Within rev-vdW-DF2, the band of the rock of CH3 bonded to O (4 modes per cell) at the reacting site after the step O-H* + SiPh(OMe)3 → O-SiPh(OMe)2* + MeOH on α-cristobalite SiO2(101) surface with 4.9 single silanol groups per nm² (1.6 nm² per periodic cell) (remark: not checked against measurements; the product may have lower forms) is found to have an out-of-plane IR intensity per cell of 4.9 km/mol.
Within r²SCAN+rVV10, the band of the Si-Si stretch of SiH3 bonded to Si (mixed with the motion of the slab's own bonds; one mode per cell) at the reacting site after the step SiH4(g) → SiH3* + H* (at two neighbouring top atoms (bare Si and bare Si)) on otherwise H-covered Si(111) (1.2 nm² cell) (remark: not checked against measurements; this method's intensities are noisy on Si and Ge, and weak ones by twofold or more; the product may have lower forms) is found to have an out-of-plane IR intensity per cell of 0.1 km/mol.